Relaxed structures from a DFT study of interstitial F at the C core of the 30° Shockley partial in SiC (F-43m)

They can include metastable forms and reference structures, such as a clean host or a free molecule. Learned potentials proposed many of the starting structures, and made any amorphous part.

The defect in the dipole's cell (C288FSi288, charge +1), relaxed in r2SCAN:
577
Lattice="16.4965 -15.1155 0.7512 15.6266 15.1155 -0.6638 0 0 12.3218" pbc="T T T"
C 9.606 7.227 -0.272
Si 20.336 5.356 -0.16
C 20.322 7.228 -0.169
Si 11.401 7.847 -0.192
Si 22.091 7.865 -0.225
C 11.419 9.749 -0.175
Si 13.269 2.821 -0.088
Si 18.613 2.836 -0.068
C 13.223 4.71 -0.141
C 18.574 4.716 -0.117
Si 15 5.337 -0.119
C 14.985 7.225 -0.133
Si 16.764 7.853 -0.128
C 16.768 9.738 -0.106
Si 13.217 10.367 -0.114
Si 18.548 10.366 -0.123
C 18.564 12.248 -0.071
Si 11.646 0.294 0.029
Si 16.941 0.314 0.045
C 16.858 2.198 -0.045
C 13.259 12.263 -0.046
Si 15.065 12.897 -0.024
C 9.955 -0.364 0.084
C 15.187 -0.318 0.057
Si 9.986 -2.24 0.221
Si 20.643 -2.198 0.194
C 22.52 -5.335 0.322
C 24.323 -2.762 0.343
Si 8.254 -4.81 0.365
Si 24.312 -4.699 0.39
C 8.273 -2.998 0.366
C 6.463 -5.393 0.454
Si 4.705 -2.229 0.552
Si 26.155 -2.211 0.617
C 4.721 -0.337 0.679
Si 3.04 0.317 0.747
C 31.667 -0.322 0.842
C 26.323 -0.303 0.862
Si 29.926 0.322 0.882
C 3.23 2.21 0.911
Si 5.061 2.81 0.969
Si 26.556 2.913 1.114
C 5.096 4.709 1.057
Si 24.766 0.518 1.193
C 26.549 4.768 1.159
Si 6.903 5.309 1.189
Si 8.705 7.859 1.242
C 7.359 -0.519 1.302
C 8.782 2.139 1.317
C 24.781 2.311 1.26
C 10.523 4.697 1.329
Si 22.994 5.39 1.292
C 22.987 7.249 1.299
Si 10.561 2.799 1.383
Si 21.258 2.862 1.415
C 15.903 4.711 1.43
C 21.237 4.733 1.374
Si 12.31 5.329 1.381
Si 17.673 5.343 1.421
C 12.301 7.225 1.363
C 17.656 7.224 1.409
Si 14.089 7.849 1.403
Si 19.429 7.855 1.381
C 14.101 9.742 1.427
C 19.428 9.73 1.4
Si 15.891 10.369 1.444
C 14.183 2.195 1.477
C 19.52 2.206 1.479
Si 15.947 2.826 1.48
C 15.926 12.259 1.504
Si 17.718 12.896 1.495
C 12.525 -0.326 1.612
C 17.862 -0.316 1.599
C 23.209 -0.283 1.609
Si 9 0.257 1.556
Si 14.276 0.309 1.583
Si 19.609 0.326 1.579
C 14.398 -12.9 1.683
Si 16.19 -12.269 1.665
C 16.231 -10.38 1.726
Si 18.022 -9.755 1.74
Si 16.223 -4.717 1.739
C 16.182 -2.832 1.691
Si 12.608 -2.208 1.702
Si 17.947 -2.203 1.692
Si 12.701 -9.727 1.771
C 12.693 -7.854 1.792
C 18.033 -7.862 1.764
Si 14.47 -7.226 1.762
Si 19.823 -7.242 1.801
C 14.45 -5.346 1.75
C 19.816 -5.343 1.785
Si 10.889 -4.731 1.811
Si 21.602 -4.719 1.835
C 10.858 -2.856 1.774
C 21.578 -2.814 1.777
Si 23.363 -2.188 1.821
C 23.413 -7.889 1.921
Si 9.139 -7.244 1.893
C 9.128 -5.386 1.906
Si 7.361 -2.313 1.855
C 25.215 -5.335 1.967
Si 5.575 -4.762 2.01
C 5.586 -2.897 2.041
Si 27.02 -4.738 2.104
Si 5.79 0.263 2.133
C 27.051 -2.828 2.17
Si 28.875 -2.22 2.249
C 2.175 -0.326 2.28
Si 0.437 0.316 2.322
C 28.987 -0.318 2.396
Si 27.275 0.364 2.463
C 5.985 2.149 2.506
C 27.376 2.239 2.633
Si 25.668 5.389 2.725
Si 7.816 2.733 2.78
Si 23.871 2.925 2.827
C 7.811 4.659 2.767
C 23.89 4.769 2.815
Si 9.604 5.31 2.841
C 9.606 7.225 2.809
C 13.219 4.706 2.94
Si 20.336 5.358 2.92
C 14.985 7.224 2.947
C 20.323 7.231 2.911
Si 11.4 7.848 2.889
Si 22.093 7.871 2.853
C 11.414 9.754 2.905
C 11.484 2.181 2.968
C 16.858 2.198 3.032
C 22.157 2.233 2.96
Si 13.263 2.816 2.994
Si 18.612 2.837 3.011
C 18.574 4.717 2.962
Si 14.998 5.335 2.962
Si 16.766 7.853 2.953
C 16.774 9.74 2.974
Si 13.214 10.368 2.966
Si 18.557 10.369 2.957
C 13.249 12.266 3.032
C 18.594 12.257 3.007
C 15.198 -0.321 3.129
C 20.523 -0.31 3.146
Si 11.585 0.297 3.128
Si 16.945 0.313 3.118
Si 22.237 0.37 3.09
Si 15.055 12.896 3.056
C 17.053 -12.904 3.196
Si 13.542 -12.253 3.242
Si 18.858 -12.277 3.21
C 13.516 -2.841 3.242
Si 15.273 -2.205 3.217
C 9.801 -0.348 3.204
C 13.567 -10.371 3.297
C 18.903 -10.385 3.281
Si 20.703 -9.771 3.338
Si 15.353 -9.744 3.276
C 15.356 -7.859 3.298
Si 11.805 -7.231 3.345
Si 17.139 -7.234 3.301
C 11.788 -5.36 3.336
C 17.124 -5.345 3.288
Si 13.554 -4.721 3.291
Si 18.904 -4.722 3.308
C 18.865 -2.83 3.256
Si 9.947 -2.222 3.307
Si 20.636 -2.202 3.279
C 10.034 -7.872 3.405
C 20.719 -7.869 3.356
Si 22.513 -7.253 3.434
C 22.517 -5.337 3.405
C 24.316 -2.769 3.43
C 6.457 -5.378 3.534
Si 8.223 -4.74 3.451
Si 24.31 -4.706 3.476
C 8.188 -2.839 3.451
Si 4.765 -2.242 3.627
Si 26.145 -2.211 3.703
C 4.929 -0.351 3.725
Si 3.142 0.301 3.809
C 26.293 -0.297 3.942
C 31.635 -0.322 3.919
Si 29.897 0.326 3.965
C 3.255 2.197 3.985
Si 5.075 2.801 4.049
C 5.102 4.704 4.131
Si 26.547 2.914 4.21
C 26.546 4.768 4.246
Si 6.906 5.306 4.268
Si 8.706 7.859 4.324
Si 24.75 0.52 4.366
C 8.753 2.122 4.415
C 24.77 2.314 4.355
C 10.517 4.69 4.412
Si 22.99 5.392 4.374
C 12.3 7.223 4.442
C 22.986 7.25 4.372
Si 10.551 2.789 4.473
Si 21.25 2.861 4.505
C 15.904 4.711 4.51
C 21.233 4.732 4.452
Si 12.307 5.325 4.463
Si 17.673 5.343 4.502
C 17.656 7.223 4.489
Si 14.089 7.849 4.483
Si 19.429 7.854 4.463
C 14.102 9.742 4.504
C 19.427 9.728 4.483
Si 15.892 10.369 4.522
Si 14.286 0.308 4.646
C 14.186 2.195 4.554
C 19.511 2.206 4.558
Si 15.949 2.826 4.559
C 15.929 12.26 4.576
Si 17.723 12.898 4.567
Si 16.183 -12.268 4.746
C 12.542 -0.329 4.662
C 17.847 -0.319 4.675
C 23.182 -0.287 4.684
Si 19.588 0.323 4.661
C 14.387 -12.899 4.764
C 16.226 -10.379 4.807
Si 18.018 -9.753 4.821
C 18.031 -7.861 4.845
Si 14.468 -7.228 4.844
C 14.448 -5.347 4.833
Si 16.221 -4.719 4.821
C 10.862 -2.862 4.829
C 16.177 -2.834 4.772
Si 12.612 -2.212 4.77
Si 17.941 -2.205 4.773
Si 8.934 0.251 4.804
Si 12.698 -9.728 4.856
C 12.691 -7.855 4.876
Si 19.82 -7.241 4.882
C 19.813 -5.344 4.866
Si 10.891 -4.736 4.879
Si 21.599 -4.72 4.918
C 21.571 -2.815 4.86
Si 23.353 -2.186 4.909
C 23.414 -7.892 5
Si 9.138 -7.248 4.955
C 9.13 -5.391 4.952
C 25.214 -5.336 5.049
Si 5.573 -4.765 5.101
C 5.576 -2.905 5.15
Si 7.341 -2.306 5.087
Si 27.017 -4.731 5.187
C 27.044 -2.818 5.255
Si 28.868 -2.217 5.331
C 2.192 -0.323 5.323
Si 0.446 0.316 5.375
Si 5.719 0.28 5.377
C 28.97 -0.314 5.481
C 7.348 -0.507 5.641
Si 27.249 0.365 5.59
C 5.956 2.172 5.602
C 27.37 2.24 5.722
C 7.807 4.666 5.849
Si 25.658 5.399 5.812
Si 7.799 2.745 5.877
Si 23.863 2.933 5.925
C 23.879 4.784 5.892
Si 9.603 5.312 5.925
C 9.606 7.226 5.889
Si 22.091 7.865 5.933
C 11.503 2.185 6.047
C 22.147 2.228 6.036
C 13.224 4.711 6.02
C 18.573 4.716 6.043
Si 15.001 5.338 6.042
Si 20.335 5.356 6.002
C 14.986 7.225 6.028
C 20.322 7.228 5.991
Si 11.401 7.849 5.968
Si 16.766 7.853 6.033
C 11.417 9.754 5.983
Si 13.217 10.369 6.045
Si 18.55 10.367 6.038
C 16.856 2.197 6.114
Si 13.271 2.823 6.073
Si 18.611 2.835 6.094
C 16.77 9.738 6.054
C 18.568 12.248 6.088
C 13.257 12.266 6.107
Si 15.064 12.897 6.132
C 15.186 -0.32 6.212
C 20.49 -0.308 6.211
Si 11.672 0.298 6.197
Si 16.938 0.312 6.2
Si 22.213 0.351 6.172
C 17.055 -12.904 6.268
Si 13.534 -12.254 6.327
Si 18.861 -12.279 6.285
C 13.507 -2.837 6.323
C 18.857 -2.833 6.335
Si 15.267 -2.204 6.298
C 9.984 -0.363 6.256
C 13.565 -10.373 6.379
C 18.904 -10.385 6.355
Si 20.704 -9.772 6.414
Si 15.351 -9.745 6.358
C 15.355 -7.86 6.379
C 20.719 -7.87 6.434
Si 11.8 -7.225 6.427
Si 17.137 -7.235 6.382
C 11.78 -5.352 6.419
C 17.122 -5.347 6.369
Si 13.549 -4.718 6.372
Si 18.9 -4.723 6.389
Si 9.991 -2.249 6.382
Si 20.624 -2.198 6.358
C 10.024 -7.853 6.489
Si 22.514 -7.252 6.514
C 22.517 -5.338 6.484
Si 8.255 -4.812 6.524
C 8.277 -3 6.512
C 24.315 -2.768 6.509
C 6.465 -5.392 6.613
Si 24.31 -4.7 6.557
Si 4.71 -2.22 6.713
Si 26.141 -2.184 6.799
C 4.746 -0.336 6.839
Si 3.063 0.316 6.91
C 31.663 -0.321 6.988
Si 29.919 0.324 7.038
C 26.279 -0.279 7.073
C 3.231 2.211 7.07
Si 5.058 2.815 7.136
C 5.095 4.716 7.213
C 7.379 -0.502 7.305
Si 26.522 2.911 7.296
C 26.544 4.771 7.326
C 24.747 2.353 7.423
Si 6.903 5.311 7.351
Si 8.707 7.862 7.404
C 8.787 2.139 7.483
C 10.526 4.699 7.49
C 21.235 4.734 7.535
Si 12.311 5.33 7.543
Si 22.989 5.402 7.456
C 12.303 7.227 7.522
C 22.985 7.26 7.457
Si 19.432 7.859 7.543
C 14.186 2.197 7.638
C 19.514 2.206 7.642
Si 10.564 2.8 7.551
Si 15.95 2.827 7.642
Si 21.257 2.858 7.584
C 15.906 4.713 7.592
Si 17.675 5.344 7.583
C 17.659 7.226 7.57
Si 14.09 7.851 7.563
C 14.102 9.744 7.585
C 19.432 9.735 7.56
Si 15.891 10.37 7.603
C 23.085 -0.31 7.692
Si 9.005 0.252 7.723
Si 14.287 0.31 7.744
Si 19.59 0.323 7.738
Si 24.717 0.536 7.749
C 15.927 12.261 7.66
Si 17.719 12.897 7.653
C 14.394 -12.9 7.841
Si 16.187 -12.27 7.824
C 12.543 -0.324 7.772
C 17.847 -0.319 7.759
C 16.229 -10.381 7.886
Si 18.02 -9.756 7.9
Si 12.694 -9.728 7.936
C 18.031 -7.864 7.925
Si 14.468 -7.227 7.924
C 14.448 -5.346 7.912
C 19.81 -5.348 7.945
Si 16.22 -4.719 7.9
C 10.861 -2.854 7.933
C 16.176 -2.834 7.852
C 21.556 -2.825 7.937
Si 12.612 -2.206 7.863
Si 17.94 -2.205 7.853
C 12.692 -7.854 7.954
Si 19.82 -7.243 7.962
Si 10.89 -4.728 7.973
Si 21.595 -4.721 7.997
Si 7.366 -2.282 7.987
Si 23.329 -2.171 7.966
C 23.414 -7.887 8.08
Si 9.137 -7.236 8.057
C 9.127 -5.375 8.069
C 25.218 -5.333 8.128
Si 5.579 -4.751 8.171
C 5.592 -2.885 8.202
Si 27.023 -4.732 8.264
C 27.06 -2.829 8.33
Si 5.883 0.266 8.325
Si 28.883 -2.218 8.408
C 2.174 -0.326 8.431
Si 0.439 0.317 8.474
C 29.021 -0.319 8.553
Si 27.301 0.336 8.638
C 5.979 2.173 8.65
C 27.376 2.23 8.794
Si 7.817 2.742 8.949
C 7.814 4.669 8.924
Si 25.663 5.399 8.89
Si 23.885 2.963 8.994
C 23.878 4.806 8.98
Si 9.606 5.314 9.003
C 9.608 7.228 8.969
Si 11.402 7.849 9.049
Si 22.095 7.88 9.015
C 11.492 2.185 9.131
C 22.166 2.23 9.12
C 13.222 4.709 9.101
C 18.576 4.719 9.125
Si 15 5.337 9.123
Si 20.339 5.361 9.082
C 14.986 7.226 9.108
C 20.326 7.236 9.072
Si 16.767 7.855 9.114
C 16.774 9.742 9.134
C 11.418 9.751 9.064
Si 13.216 10.369 9.127
Si 18.557 10.372 9.117
Si 22.219 0.342 9.235
C 16.86 2.199 9.196
Si 13.265 2.819 9.156
Si 18.614 2.837 9.174
C 13.256 12.264 9.192
C 18.591 12.257 9.167
Si 15.059 12.897 9.215
C 15.201 -0.319 9.297
C 20.494 -0.31 9.306
Si 11.599 0.297 9.289
Si 16.947 0.314 9.285
C 17.053 -12.903 9.353
Si 13.534 -12.257 9.402
Si 18.858 -12.278 9.369
C 18.903 -10.384 9.441
Si 15.352 -9.745 9.437
C 17.123 -5.346 9.449
C 13.516 -2.839 9.405
C 18.858 -2.832 9.418
Si 15.273 -2.204 9.38
Si 20.627 -2.2 9.438
C 9.847 -0.342 9.356
C 13.568 -10.373 9.457
Si 20.704 -9.769 9.497
C 15.356 -7.859 9.459
C 20.721 -7.866 9.516
Si 11.806 -7.226 9.507
Si 17.138 -7.234 9.461
C 11.789 -5.355 9.498
Si 13.554 -4.718 9.453
Si 18.901 -4.722 9.469
Si 9.954 -2.203 9.469
C 10.034 -7.861 9.568
Si 22.516 -7.248 9.594
C 22.521 -5.331 9.563
Si 8.221 -4.713 9.614
Si 24.315 -4.689 9.631
C 8.184 -2.8 9.613
C 24.329 -2.748 9.579
F 7.373 0.133 9.645
C 6.46 -5.367 9.696
Si 4.76 -2.228 9.788
Si 26.178 -2.194 9.872
C 4.887 -0.347 9.891
Si 3.13 0.298 9.97
C 31.652 -0.323 10.078
Si 29.918 0.322 10.125
Si 24.783 0.534 10.132
C 3.249 2.198 10.145
C 26.422 -0.316 10.172
Si 5.074 2.799 10.2
C 5.102 4.706 10.29
Si 26.546 2.917 10.37
C 26.554 4.776 10.405
Si 6.906 5.309 10.426
C 24.788 2.348 10.507
Si 22.991 5.402 10.537
C 22.986 7.26 10.539
Si 8.706 7.863 10.482
C 8.77 2.15 10.584
Si 10.551 2.791 10.638
C 10.522 4.695 10.572
C 21.237 4.735 10.615
Si 12.308 5.328 10.623
C 12.302 7.225 10.603
Si 14.09 7.849 10.644
Si 19.43 7.857 10.624
C 19.427 9.731 10.644
C 14.187 2.196 10.717
C 19.519 2.208 10.723
Si 15.95 2.827 10.721
Si 21.262 2.861 10.656
C 15.905 4.712 10.672
Si 17.674 5.344 10.663
C 17.657 7.225 10.651
C 14.102 9.742 10.666
Si 15.891 10.37 10.683
C 15.927 12.26 10.739
Si 17.72 12.898 10.728
C 12.545 -0.327 10.829
C 17.854 -0.317 10.849
C 23.217 -0.269 10.807
Si 14.286 0.31 10.813
Si 19.599 0.325 10.824
C 14.394 -12.9 10.921
Si 16.186 -12.267 10.905
C 16.179 -2.832 10.936
Si 12.611 -2.208 10.933
Si 17.944 -2.204 10.936
Si 8.825 0.248 10.914
C 16.229 -10.378 10.967
Si 18.02 -9.752 10.981
Si 12.701 -9.724 11.015
C 12.695 -7.851 11.036
C 18.033 -7.86 11.005
Si 14.47 -7.225 11.005
Si 19.823 -7.239 11.043
C 14.45 -5.344 10.995
C 19.817 -5.341 11.026
Si 10.891 -4.729 11.041
Si 16.222 -4.717 10.982
C 10.861 -2.858 10.993
C 21.579 -2.81 11.014
Si 23.363 -2.156 11.047
Si 9.138 -7.237 11.116
C 9.128 -5.378 11.113
Si 21.604 -4.713 11.075
C 23.415 -7.888 11.16
C 25.217 -5.332 11.207
Si 5.574 -4.759 11.262
Si 27.024 -4.74 11.347
C 5.572 -2.897 11.312
Si 7.332 -2.274 11.282
C 27.063 -2.84 11.418
Si 28.884 -2.217 11.494
C 2.181 -0.323 11.489
Si 0.443 0.316 11.541
Si 5.712 0.276 11.536
C 29.021 -0.319 11.654
Si 27.301 0.345 11.699
C 5.952 2.173 11.759
C 27.389 2.232 11.874
C 7.316 -0.491 11.968
Si 7.802 2.748 12.029
Si 23.893 2.931 12.044
C 7.805 4.671 12.01
Si 25.665 5.402 11.964
C 23.889 4.781 12.058
Si 9.602 5.313 12.082
C 11.503 2.184 12.209
C 22.17 2.24 12.198
Si 22.261 0.373 12.291
C 17.056 -12.903 12.43
Si 18.861 -12.278 12.443
C 20.538 -0.305 12.386
Si 13.544 -12.256 12.483
C 13.571 -10.372 12.538
C 18.905 -10.384 12.517
Si 15.355 -9.744 12.517
C 15.359 -7.858 12.54
Si 17.141 -7.233 12.542
C 17.127 -5.344 12.53
Si 13.55 -4.716 12.533
Si 18.907 -4.719 12.549
C 13.508 -2.835 12.487
C 18.87 -2.827 12.498
Si 15.268 -2.203 12.461
Si 20.706 -9.774 12.574
C 10.027 -7.85 12.647
C 20.722 -7.87 12.596
Si 11.803 -7.223 12.586
C 11.781 -5.35 12.579
Si 22.515 -7.252 12.674
